Task: estimate the r2SCAN meta-GGA result for AsBiNi2 (Pbcm).
Answer: bandwidth of hyperbolic dispersion 0.00 eV and mean imaginary dielectric constant ε₂ due to interband transitions at wavelengths of 800 to 2500 nm 49

Task: estimate the r²SCAN+U shifted to the HSE06 gap result for Ti4O7 (C2/m).
Answer: refractive index n at 39° from [100] (λ = 589 nm) 2.20, refractive index n_b at 589 nm 2.27 and principal refractive index at 589 nm (axis inclined 48° to c) 2.32

Q: What does r2SCAN meta-GGA give for Y6Zn5Al (Cmmm)?
A: The CIELAB lightness L* is 77, the a* coordinate in CIELAB color space is 0.00, the b* is -1 and the CIELAB chroma is 1.

Q: What does r2SCAN meta-GGA give for Ag3Au2Pd2 (C2/m)?
A: The heat of formation is -0.1 eV atom⁻¹.

Q: What does r2SCAN meta-GGA give for CaO6Ra2Ru (Fm-3m)?
A: The Ru 4d orbital occupancy per atom is 5.4, the centroid of the occupied Ru 4d PDOS (E_F = 0) is -4.76 eV, the O 2p orbital occupancy per atom is 5.1 and the centroid of the occupied O 2p PDOS (E_F = 0) is -2.50 eV.

Q: What does r2SCAN meta-GGA give for Ag2Al9Ca3 (Immm)?
A: The Ag 4d orbital occupancy per atom is 9.7, the centroid of the occupied Ag 4d PDOS (E_F = 0) is -5.84 eV, the Al 3p orbital occupancy per atom is 2.5 and the centroid of the occupied Al 3p PDOS (E_F = 0) is -3.01 eV.

Task: estimate the r2SCAN meta-GGA result for PSi6V10 (P-31m).
Answer: average partial charge on vanadium by Bader partitioning 0.88 e, average partial charge on silicon by Bader partitioning -1.23 e and average partial charge on phosphorus by Bader partitioning -1.42 e

Q: What does r²SCAN shifted to the HSE06 gap give for O9Sb2Sr4 (P21/c)?
A: The RI (long-wavelength limit) is 1.88, the high-frequency dielectric constant ε_∞ is 3.53, the index of refraction at 589 nm is 1.91, the birefringence in the long-wavelength limit is 0.013, the birefringence Δn at 589 nm is 0.015 and the ν_d is 36.